Task: estimate the r2SCAN+rVV10 result for ZrSnS3 (Pnma, orthorhombic).
Answer: avg. Bader charge (Zr) 2.19 e, avg. Bader charge (Sn) 1.10 e and avg. Bader charge (S) -1.09 e

Task: estimate the r2SCAN+rVV10 result for Ca4YSe5 (I4/m, tetragonal).
Answer: avg. Bader charge (Ca) 1.46 e, avg. Bader charge (Y) 1.85 e and avg. Bader charge (Se) -1.53 e

Q: What does r2SCAN+rVV10 give for LiAgI2 (P3m1, trigonal)?
A: The avg. Bader charge (Li) is 0.89 e, the avg. Bader charge (Ag) is 0.34 e and the avg. Bader charge (I) is -0.61 e.

Q: What does r2SCAN give for Mn2Pt9Bi (P4/mmm, tetragonal)?
A: The avg. Bader charge (Mn) is 1.13 e, the avg. Bader charge (Pt) is -0.37 e and the avg. Bader charge (Bi) is 1.04 e.